When HfCl4 adsorbed on a full inhibitor layer of trichloro(propyl)silane (bound by Si(nPr)Cl3 + H* → SiC3H7Cl2* + HCl; 2.5 per nm²), less one molecule per cell, on amorphous HfO2 with 6.7 OH per 100 Å² of surface (slab cell with a surface area of 1.19 nm²) is calculated with r2SCAN+rVV10 (remark: not checked against measurements; one patch of a glass that a learned potential made), the molecular adsorption energy (negative if bound) is -1.88 eV.
When Mo(CO)6 adsorbed on W(110)-(2×1)-O (0.5 ML, threefold hollow sites) (slab cell with a surface area of 1.13 nm²) is calculated with rev-vdW-DF2//r2SCAN+rVV10 (remark: not checked against measurements; a bond of the adsorbed molecule is much longer than in the gas), the molecular adsorption energy (negative if bound) is -0.73 eV.
We ran optB88-vdW//r2SCAN+rVV10 on Si(NCO)4 adsorbed on a full inhibitor layer of (dimethylamino)trimethylsilane (bound by SiMe3(NMe2) → SiC5H14N* + ½ H2; 1.9 per nm²) on bare Ru(0001) (1.57 nm² cell) (remark: not checked against measurements) and found that its molecular adsorption energy (negative if bound) is -0.65 eV.
When Mo(CO)6 adsorbed on a full inhibitor layer of aniline (bound by aniline → C6H6N* + ½ H2; 4.5 per nm²), less one molecule per cell, on clean TiN(100) surface (slab cell with a surface area of 1.78 nm²) is calculated with r2SCAN+rVV10 (remark: not checked against measurements; its electronic state is in doubt), the molecular adsorption energy (negative if bound) is -0.64 eV.
We ran rev-vdW-DF2//r2SCAN+rVV10 on bis(cyclopentadienyl)ruthenium adsorbed on non-crystalline Al2O3 with an areal fluorine density of 7.2 atoms nm⁻² (slab cell with a surface area of 1.11 nm²) (remark: not checked against measurements; one patch of a glass that a learned potential made; the slab has a lower form) and found that its molecular adsorption energy (negative if bound) is -0.90 eV.
We ran rev-vdW-DF2//r2SCAN+rVV10 on tetrakis(dimethylamido)hafnium adsorbed on a full inhibitor layer of (dimethylamino)dimethyl(octyl)silane (bound by SiMe2(nOct)(NMe2) + H* → SiC10H23* + C2H7N; 2.8 per nm²), less one molecule per cell, on amorphous SiO2 with 4.1 OH per 100 Å² of surface (slab cell with a surface area of 1.45 nm²) (remark: not checked against measurements; a better pose may have been missed; one patch of a glass that a learned potential made; the reference layer relaxed to a lower form; the slab has a lower form) and found that its molecular adsorption energy (negative if bound) is -0.76 eV.